Computed values

With SevenNet-l3i5 (machine-learned potential), we obtain for monoclinic Al5GaP2As4 [C2, No. 5] a ΔE_f of -0.23 eV/atom.

Calculations on triclinic CuAgHgSnS2Se2 [P1, No. 1] with GAM yield a ΔE_f of -0.16 eV/atom.

Calculations on tetragonal MnCoZn2 [I4/mmm, No. 139] with LDA (remark: doubtful: it includes the strain energy of another functional's geometry) yield a ΔE_f of 0.04 eV/atom.

Calculations on Ca3InO [Pm-3m] with mBEEF yield a ΔE_f of -1.51 eV/atom.

With PBEsol, we obtain for rhombohedral SrIrZn2 [R-3m, No. 166] a ΔE_f of -0.24 eV/atom.

With PBEsol, we obtain for hexagonal ZrCoGa [P-62m, No. 189] a ΔE_f of -0.61 eV/atom.

Calculations on tetragonal RhPt5 [P4/mmm, No. 123] with r²SCAN+SOC (remark: doubtful: it includes the strain energy of another functional's geometry) yield a ΔE_f of 0.00 eV/atom.

With SevenNet-l3i5+D3(BJ) (machine-learned potential), we obtain for triclinic Li4Ge2S3O3 [P1, No. 1] (remark: doubtful: it includes the strain energy of another functional's geometry) a ΔE_f of -1.38 eV/atom.

Calculations on tetragonal LiYS2 [I41/amd, No. 141] with HSE06 yield a ΔE_f of -2.06 eV/atom.

Calculations on monoclinic In4GaAs3Sb2 [Cm, No. 8] with SOGGA (remark: doubtful: it includes the strain energy of another functional's geometry) yield a ΔE_f of -0.09 eV/atom.

Calculations on trigonal HfTiNbN3 [P3m1, No. 156] with BLYP (remark: doubtful: it includes the strain energy of another functional's geometry) yield a ΔE_f of -1.60 eV/atom.

Calculations on ZrTiFe2H2 [C2/m] with AM05 (remark: doubtful: it includes the strain energy of another functional's geometry) yield a ΔE_f of -0.31 eV/atom.

With PET-MAD-S 1.6 (machine-learned potential), we obtain for monoclinic VW3Rh8 [C2/m, No. 12] a ΔE_f of -0.18 eV/atom.

With r²SCAN+D3(BJ), we obtain for a sheet of Ta2ReS5Se [Cm] (1 layer) a ΔE_f of -1.02 eV/atom.

Calculations on tetragonal Sc3BiTe2 [I4/mmm, No. 139] with LDA (remark: doubtful: it includes the strain energy of another functional's geometry) yield a ΔE_f of -1.06 eV/atom.

Calculations on a 2D slab of monoclinic CaOBr [C2/m, No. 12] (number of layers: 1) with r²SCAN+D3(BJ) yield a ΔE_f of -2.31 eV/atom.

With r2SCAN, we obtain for CaPb3O2Po2 [Imma] a ΔE_f of -1.06 eV/atom.

Calculations on tetragonal Au4Si [I-42m, No. 121] with r²SCAN+SOC (remark: doubtful: it includes the strain energy of another functional's geometry) yield a ΔE_f of -0.02 eV/atom.

With HSE06, we obtain for ZrTi5 [P-62m] (remark: doubtful: it includes the strain energy of another functional's geometry) a ΔE_f of 0.03 eV/atom.

Calculations on triclinic Mg2Hg4SeS5 [P1, No. 1] with PBEsol yield a ΔE_f of -0.58 eV/atom.

Calculations on Sb3AsP12 [R3m] with HSE06+D3(BJ) (remark: doubtful: it includes the strain energy of another functional's geometry) yield a ΔE_f of 0.22 eV/atom.

Calculations on a sheet of Ni5GeS2 [I4/mmm] (1 layer) with LDA (remark: doubtful: it includes the strain energy of another functional's geometry) yield a ΔE_f of -0.44 eV/atom.

Calculations on triclinic ZnGa2S2Se2 [P1, No. 1] with HSE06 yield a ΔE_f of -0.81 eV/atom.

Calculations on tetragonal RhAg8 [I4/mmm, No. 139] with vdW-DF2 (remark: doubtful: it includes the strain energy of another functional's geometry) yield a ΔE_f of 0.17 eV/atom.

Calculations on BaAuIn2Si [I4mm] with r²SCAN+SOC (remark: doubtful: it includes the strain energy of another functional's geometry) yield a ΔE_f of -0.55 eV/atom.

Calculations on Ti10Ga6N [P-31m] with PET-OMAD-S (machine-learned potential) yield a ΔE_f of -0.70 eV/atom.

With PBEsol, we obtain for Mn4Fe2PtNi3 [P4mm] a ΔE_f of 0.05 eV/atom.

Calculations on orthorhombic Zn8S3O2SeTe2 [Pmm2, No. 25] with PBEsol yield a ΔE_f of -0.70 eV/atom.

With vdW-DF2, we obtain for orthorhombic RuSn3Pb5 [Amm2, No. 38] a ΔE_f of 0.12 eV/atom.

With r²SCAN+D3(BJ), we obtain for V4CuAgGa2 [Pm] a ΔE_f of -0.06 eV/atom.

Calculations on triclinic Bi2IBr5 [P1, No. 1] with PBEsol+D3 (remark: doubtful: it includes the strain energy of another functional's geometry) yield a ΔE_f of -0.95 eV/atom.

With PET-OMat-S (machine-learned potential), we obtain for monoclinic Co2Ru4Ni6Cu3 [C2/m, No. 12] a ΔE_f of 0.07 eV/atom.